DFT results

Compound  Symmetry  System  Method  Remark  Result
La2Sb  No. 62  -  hybrid DFT (HSE06)  -  density of electronic states g(E) within roughly 0.4 eV on either side of the Fermi level 0.851 states/eV per atom
TaTiCu3Ga  No. 38  -  DFT (r2SCAN)  -  density of electronic states g(E) within roughly 0.4 eV on either side of the Fermi level 0.873 states/eV per atom; energy of mixing ΔE_mix (reference states: Ti2Cu3Ga and Ta2Cu3Ga, both in space group Cmmm) 33.06 meV atom⁻¹
D019 WCo3  -  Zn(W) defect, 25% Zn-doped  DFT-PBEsol  -  density of electronic states g(E) within roughly 0.4 eV on either side of the Fermi level 1.144 states/eV per atom; spin polarization near the Fermi level -29.80 %; total magnetization of the cell 7.354 Bohr magnetons; maximum local spin moment 0.934 Bohr magnetons
Pt8Al21  I41/a  -  r²SCAN-L  -  density of electronic states g(E) within roughly 0.4 eV on either side of the Fermi level 0.207 states/eV per atom
1T-ZrTe2  No. 164  Ca(Zr) defect, substitution level 1/9  HSE12  doubtful  density of electronic states g(E) within roughly 0.4 eV on either side of the Fermi level 0.200 states/eV per atom
L21 Co2FeAl  -  Pb(Co) defect, substitution level 1/16  rev-vdW-DF2  -  density of electronic states g(E) within roughly 0.4 eV on either side of the Fermi level 0.698 states/eV per atom; spin polarization near the Fermi level -42.65 %; maximum local spin moment 2.712 Bohr magnetons
TiPd2  No. 139  In(Pd) defect, substitution level 1/18  HSE12s  -  density of electronic states g(E) within roughly 0.4 eV on either side of the Fermi level 0.379 states/eV per atom
ZrFe4SiGe  No. 65  -  DFT (LDA)  -  density of electronic states g(E) within roughly 0.4 eV on either side of the Fermi level 0.941 states/eV per atom; spin polarization near the Fermi level 1.99 %; maximum local spin moment 1.171 Bohr magnetons
Mn4BeSn7  No. 44  distant dopant pair  HSE03  -  density of electronic states g(E) within roughly 0.4 eV on either side of the Fermi level 0.448 states/eV per atom; spin polarization near the Fermi level -27.69 %; maximum local spin moment 3.687 Bohr magnetons
HfPtCuIn  No. 216  neutral B(i) defect, 32-atom simulation cell  DFT (r2SCAN)  -  density of electronic states g(E) within roughly 0.4 eV on either side of the Fermi level 0.346 states/eV per atom
Nb3Mo3Al2C4  No. 156  -  DFT-PBEsol  -  density of electronic states g(E) within roughly 0.4 eV on either side of the Fermi level 0.535 states/eV per atom
Ti5Zn2Al  I4/mmm  -  DFT (r2SCAN)  -  density of electronic states g(E) within roughly 0.4 eV on either side of the Fermi level 0.964 states/eV per atom
ScPt3Al2  No. 194  -  r²SCAN+rVV10  -  density of electronic states g(E) within roughly 0.4 eV on either side of the Fermi level 0.260 states/eV per atom
Y5SbSe4  No. 12  Cl(Se) defect (site 2 of 2), substitution level 1/20  r²SCAN+SOC  -  density of electronic states g(E) within roughly 0.4 eV on either side of the Fermi level 0.476 states/eV per atom
BaSn2Ge  No. 121  -  DFT-PBEsol  -  density of electronic states g(E) within roughly 0.4 eV on either side of the Fermi level 0.469 states/eV per atom; VRH shear modulus G 23.94 GPa; Hill Young's modulus E_H 60.46 GPa; frequency of the highest optical mode at Γ in the computed cell 163.0 1/cm; energy of mixing ΔE_mix (reference states: BaGe3 and BaSn3, both in space group I4/mmm) 20.83 meV atom⁻¹; Poisson's ratio (Voigt–Reuss–Hill average) 0.263
Ir2Si  Pnma  Sb substituting for Ir (site 1 of 2), 1 in 16  DFT-PBEsol  -  density of electronic states g(E) within roughly 0.4 eV on either side of the Fermi level 0.480 states/eV per atom